First-principles data

Q: What does PBE+U give for CuMnSbO₄ (space group Pnma, orthorhombic)?
A: The a-axis length is 11.43 Å, the b lattice parameter is 6.179 Å and the lattice parameter c is 5.461 Å.

Task: estimate the GGA-PBE result for CoAgAl (space group I4mm) (+0.8% uniaxial strain along [001]).
Answer: a-axis length 2.913 Å, lattice parameter c 9.911 Å, ρ 7.650 g cm⁻³, mean distance to the closest neighbouring atom 2.519 Å, shortest bond length from Al to its first coordination sphere 2.397 Å and longest Al–X distance (X = first-shell neighbor) 2.397 Å

Q: What does PBE+U give for CdGeCrO₄ (space group Pnma, orthorhombic)?
A: The a-axis length is 11.17 Å, the b lattice parameter is 6.534 Å and the lattice parameter c is 5.204 Å.

Q: What does GGA-PBEsol give for In₃GaN₂As₂ (space group P-4m2, tetragonal)?
A: The a-axis length is 3.805 Å, the lattice parameter c is 21.96 Å, the ρ is 6.184 g cm⁻³, the mean distance to the closest neighbouring atom is 2.269 Å, the shortest bond length from N to its first coordination sphere is 2.113 Å and the longest N–X distance (X = first-shell neighbor) is 2.223 Å.

Task: estimate the r²SCAN result for SnGe5N8 (space group R-3m) (-1.6% biaxial strain in the (11-20) plane).
Answer: a-axis length 5.843 Å, lattice parameter c 14.36 Å, ρ 6.885 g cm⁻³, mean distance to the closest neighbouring atom 1.922 Å, shortest bond length from Ge to its first coordination sphere 1.865 Å and longest Ge–X distance (X = first-shell neighbor) 2.030 Å

Task: estimate the GGA-PBEsol result for RuRh₃Co₂ (space group C2/m, monoclinic) (biaxially strained by +1.2% in the (001) plane).
Answer: a-axis length 4.594 Å, b lattice parameter 7.927 Å, lattice parameter c 4.462 Å, ρ 11.47 g cm⁻³, mean distance to the closest neighbouring atom 2.583 Å and shortest bond length from Ru to its first coordination sphere 2.573 Å

Task: estimate the GGA-PBEsol result for CuAu-I ordered InGaAs2 (space group P-4m2).
Answer: a-axis length 4.148 Å, lattice parameter c 5.903 Å, ρ 5.467 g cm⁻³ and mean distance to the closest neighbouring atom 2.513 Å

Task: estimate the GGA-PBEsol result for Hf₂ZrTiN₄ (space group Cmmm, orthorhombic) (at 2 GPa).
Answer: a-axis length 6.265 Å, b lattice parameter 8.864 Å, lattice parameter c 3.140 Å, ρ 10.52 g cm⁻³ and mean distance to the closest neighbouring atom 2.191 Å

Q: What does GGA-PBE give for HgPbSTe (space group P4/mmm, tetragonal) (at 1.5 GPa)?
A: The a-axis length is 4.166 Å, the lattice parameter c is 6.401 Å, the ρ is 8.482 g cm⁻³, the mean distance to the closest neighbouring atom is 2.946 Å and the avg. NN distance at the Pb site (6 neighbors) is 3.031 Å.

Q: What does GGA-PBE give for Zr3Co2Al (space group Fd-3m)?
A: The a-axis length is 11.76 Å.

Task: estimate the GGA-PBEsol result for SrSnHf₂O₆ (space group P4/mmm, tetragonal).
Answer: a-axis length 4.113 Å, lattice parameter c 8.230 Å, ρ 7.865 g cm⁻³, mean distance to the closest neighbouring atom 2.224 Å, shortest bond length from Hf to its first coordination sphere 2.057 Å and longest Hf–X distance (X = first-shell neighbor) 2.058 Å

Task: estimate the GGA-PBEsol result for Ta₅NbN₆ (space group P-6, hexagonal) (under uniaxial strain of -1.2% in the [11-20] direction).
Answer: a-axis length 5.188 Å, lattice parameter c 5.805 Å, ρ 13.39 g cm⁻³, mean distance to the closest neighbouring atom 2.069 Å, shortest bond length from N to its first coordination sphere 2.025 Å and longest N–X distance (X = first-shell neighbor) 2.164 Å